Simulation summary

| compound | space group | case | theory | result | expt. |
|---|---|---|---|---|---|
| IrCoAl2 | P4/mmm | - | SCAN | density of states within about 0.2 eV of the Fermi level 0.223 states/eV per atom; mean Fermi velocity 6.264 10⁵ m/s; spin polarisation near the Fermi level 35.13 %; largest spin moment on one atom 0.649 μB | - |
| Ti2V2CN3 | Cmmm | - | r²SCAN | lattice constant a 5.927 Å; lattice constant b 8.385 Å; lattice constant c 2.966 Å; density 5.671 g/cm³; mean distance to the nearest neighbour 2.061 Å; shortest distance from Ti to its first shell of neighbours 2.084 Å | - |
| SiO2 | C2 | - | HSE06@PBE | theoretical band gap 7.49 eV | SiO2 (phase not stated): band gap = 9.0 eV (300 K) |
| Cd4MgSTe4 | R3m | - | HISS | theoretical smallest direct gap 1.594 eV; hole mass (harmonic mean over directions) 0.327 m_e | - |
| NaScSn2O6 | P4/mmm | - | r²SCAN+rVV10 | theoretical smallest direct gap 2.864 eV | - |
| CuAu-ordered copper indium sulfide | P-4m2 | under biaxial strain of +0.8% in the (001) plane | HSE | onset of strong absorption (10 per μm) 2.841 eV; reflectance at 589 nm 20.10 %; refractive index at 589 nm 2.611; extinction coefficient at 589 nm 0.178; refractive index at 193 nm 2.410; extinction coefficient at 193 nm 1.435 | unstrained CuInS2 (chalcopyrite, I-42d): refractive index = 2.6 |
| PtPd2Mg | P4/mmm | - | PET-MAD-S 1.6 (machine-learned potential) | elastic Debye temperature 274.1 K | - |
| Sc2HfNiCu2Al3 | Amm2 | +1.2% biaxial strain in the (001) plane | r²SCAN | lattice constant a 3.703 Å; lattice constant b 11.89 Å; lattice constant c 6.684 Å; density 6.040 g/cm³; mean distance to the nearest neighbour 2.584 Å; shortest distance from Ni to its first shell of neighbours 2.470 Å | - |
| Ti2MoNi | Fm-3m | - | r²SCAN | lattice constant a 6.131 Å; density 7.216 g/cm³; mean distance to the nearest neighbour 2.655 Å | - |
| Cs2NaAlI6 | P-3m1 | - | GGA-PBEsol | formation energy -1.32 eV/atom | - |
| Sn2Pb2SSe3 | P3m1 | at a pressure of 4.5 GPa | r²SCAN | hole mass (harmonic mean over directions) 0.169 m_e | - |
| Al7As4Sb3 | R3 | [0001] axis strained uniaxially by +2.4% | MACE-MPA-0 (machine-learned potential) | energy relative to the unstrained cell 4.513 meV/atom; uniaxial stress, positive in tension 2.309 GPa | - |